Calculated properties

| crystal | symmetry | functional | remark | result |
|---|---|---|---|---|
| Zn<sub>0.125</sub>Mg<sub>0.875</sub>S<sub>0.875</sub>Te<sub>0.125</sub>/In<sub>0.4375</sub>Al<sub>0.5625</sub>As<sub>0.1875</sub>P<sub>0.8125</sub> heterojunction, (110) orientation, at the in-plane lattice constant of Ge | - | HSE06 + spin-orbit coupling | this method failed a lab check: barrier for electrons | conduction band lineup (In<sub>0.4375</sub>Al<sub>0.5625</sub>As<sub>0.1875</sub>P<sub>0.8125</sub> measured from Zn<sub>0.125</sub>Mg<sub>0.875</sub>S<sub>0.875</sub>Te<sub>0.125</sub>) -0.183 eV |
| C18H18AuN6NaO2S6 | P-1 | r²SCAN+rVV10 | - | principal EFG component V<sub>zz</sub> at the Au site 19.9 ×10²¹ V/m²; asymmetry parameter of the electric field gradient at Au 0.65 |